Q: What does HSE06 give for a $\mathrm{Va_{Zn}}$[0] center (site 1 of 4) in ordered Hg$_{0.375}$Zn$_{0.625}$Te (No. 8) (32-atom supercell, elemental reference states) (remark: doubtful: it includes the strain energy of another functional's geometry)?
A: The energy of formation is 2.96 eV.

Task: estimate the MS0 result for a $\mathrm{Va_{P}}$[0] center in SrBaPBr (No. 160) (28-atom supercell, elemental reference states) (remark: doubtful: it includes the strain energy of another functional's geometry).
Answer: energy of formation 3.76 eV

Task: estimate the SCAN+rVV10 result for a neutral Fr-on-Rb antisite in FrRbSb3 (Fmmm) (30-atom cell, from the pure elements) (remark: doubtful: it includes the strain energy of another functional's geometry).
Answer: energy of formation -0.02 eV

Task: estimate the PET-MAD-S 1.6 (machine-learned potential) result for a neutral Mg vacancy in MgTiZn6 (P4/mmm) (32-atom cell, from the pure elements).
Answer: energy of formation 0.95 eV

Task: estimate the HSE06 result for a $\mathrm{Va_{Se}}$[0] center in a sheet of PdSeO$_{3}$ (40-atom supercell, elemental reference states) (remark: doubtful: it includes the strain energy of another functional's geometry).
Answer: energy of formation 3.86 eV

Task: estimate the PET-OMAD-S (machine-learned potential) result for a neutral Te interstitial in Hf4Se7Te (P3m1) (36-atom cell, from the pure elements) (remark: doubtful: it includes the strain energy of another functional's geometry).
Answer: energy of formation 1.90 eV

Q: What does mBEEF give for neutral antisite vanadium on the hafnium sublattice (site 3 of 4) in TaHf$_{4}$VC$_{6}$ (No. 1) (36-atom supercell, elemental reference states) (remark: doubtful: it includes the strain energy of another functional's geometry)?
A: The energy of formation is 2.09 eV.

Q: What does HSE06 give for a $\mathrm{Cu_{Y}}$[0] center (18-fold site) in Cu$_{5}$Pt$_{5}$Y$_{2}$ (No. 47) (24-atom supercell, elemental reference states) (remark: doubtful: it includes the strain energy of another functional's geometry)?
A: The energy of formation is 4.46 eV.

Task: estimate the r2SCAN result for a $\mathrm{Sr_{Ba}}$[0] center in SrBa$_{2}$B$_{2}$O$_{6}$ (No. 12) (33-atom supercell, elemental reference states).
Answer: energy of formation 0.16 eV

Q: What does r2SCAN give for a $\mathrm{Va_{Pt}}$[0] center in Pd$_{4}$Pt$_{2}$B (No. 70) (28-atom supercell, elemental reference states)?
A: The energy of formation is 1.29 eV.

Q: What does MACE-MPA-0 (machine-learned potential) give for a $\mathrm{Na_{Br}}$[0] center in ordered NaBr$_{0.25}$I$_{0.75}$ (No. 221) (32-atom supercell, elemental reference states)?
A: The energy of formation is 4.00 eV.

Task: estimate the HSE06 result for a $\mathrm{N_{i}}$[0] center in RhZr$_{6}$As$_{2}$ (No. 157) (27-atom supercell, elemental reference states) (remark: doubtful: it includes the strain energy of another functional's geometry).
Answer: energy of formation -1.56 eV

Q: What does HSE06 give for a $\mathrm{Va_{Bi}}$[0] center in BiSc$_{2}$LiO$_{6}$ (No. 146) (40-atom supercell, elemental reference states)?
A: The energy of formation is 9.43 eV.

Q: What does r²SCAN+rVV10 give for a $\mathrm{Va_{As}}$[0] center (site 2 of 4) in AlGa$_{4}$As$_{4}$Sb (No. 160) (30-atom supercell, elemental reference states) (remark: doubtful: it includes the strain energy of another functional's geometry)?
A: The energy of formation is 4.53 eV.

Task: estimate the BEEF-vdW result for a $\mathrm{Va_{Pd}}$[0] center (10-fold site) in Bi$_{2}$InPd$_{7}$Te$_{2}$ (No. 139) (24-atom supercell, elemental reference states) (remark: doubtful: it includes the strain energy of another functional's geometry).
Answer: energy of formation 0.69 eV

Task: estimate the r2SCAN result for a neutral Zr vacancy (site 3 of 3) in HfZr5N6 (P-6m2) (48-atom cell, from the pure elements) (remark: doubtful).
Answer: energy of formation 4.29 eV

Task: estimate the r²SCAN+rVV10 result for a $\mathrm{La_{Ni}}$[0] center (site 1 of 5) in Ni$_{10}$ScLa (No. 47) (24-atom supercell, elemental reference states) (remark: doubtful: it includes the strain energy of another functional's geometry).
Answer: energy of formation 1.73 eV

Task: estimate the PBEsol result for a $\mathrm{Mo_{Ta}}$[0] center (next to 2 Mo and 6 W) in MoW$_{2}$Ta$_{3}$ (No. 65) (36-atom supercell, elemental reference states).
Answer: energy of formation 0.01 eV

Task: estimate the rVV10 result for a $\mathrm{Va_{S}}$[0] center (site 2 of 5) in Zr$_{2}$Hf$_{2}$S$_{5}$Se$_{3}$ (No. 156) (36-atom supercell, elemental reference states) (remark: doubtful).
Answer: energy of formation 4.03 eV

Task: estimate the MACE-MPA-0 (machine-learned potential) result for a $\mathrm{Y_{i}}$[0] center in Ga$_{4}$CuPt$_{3}$Y$_{2}$ (No. 115) (30-atom supercell, elemental reference states).
Answer: energy of formation 1.35 eV

Q: What does MS1 give for a $\mathrm{Va_{Te}}$[0] center (site 1 of 3) in Ga$_{2}$In$_{2}$SeTe$_{3}$ (No. 156) (32-atom supercell, elemental reference states) (remark: doubtful: it includes the strain energy of another functional's geometry)?
A: The energy of formation is 2.02 eV.

Q: What does vdW-DF-C09 give for a neutral Sr vacancy in SrAl2Te4 (I422) (28-atom cell, from the pure elements) (remark: doubtful: it includes the strain energy of another functional's geometry)?
A: The energy of formation is 5.68 eV.

Q: What does r2SCAN give for a $\mathrm{At_{Br}}$[0] center in GeBrAt (No. 156) (27-atom supercell, elemental reference states) (remark: doubtful: it includes the strain energy of another functional's geometry)?
A: The energy of formation is 0.54 eV.

Q: What does r2SCAN give for a $\mathrm{Cu_{Al}}$[0] center (next to 4 Al, 6 Cu and 2 Zr) in Al$_{5}$Cu$_{7}$Zr (No. 5) (26-atom supercell, elemental reference states)?
A: The energy of formation is 0.78 eV.